First-principles data

crystal; space group; system; theory; remark; base-10 logarithm of the solid solubility of argon at 100 °C in atoms per matrix atom; base-10 logarithm of the solid solubility of argon at 400 °C in atoms per matrix atom; base-10 logarithm of the solid solubility of argon at 800 °C in atoms per matrix atom
Ti; P63/mmc; Ar bound to a monovacancy, p(Ar) = 1 bar, vacancies in thermal equilibrium, compound formation neglected; r2SCAN meta-GGA; not checked against measurements; -85.0; -49.4; -32.8
Ru; P63/mmc; Ar trapped at a vacancy, vacancies in equilibrium, under 1 bar of Ar, if no compound forms; r²SCAN+rVV10 on rescaled r²SCAN geometries; not checked against measurements; -125.3; -72.2; -47.5
TiC; Fm-3m; interstitial Ar, Ar takes a site of C and pushes that atom out, under 1 bar of Ar, if no compound forms; RPBE on rescaled r²SCAN geometries; "not checked against measurements; the lowest interstitial has a host atom off its site, which may take a high barrier to reach"; -133.4; -76.6; -50.2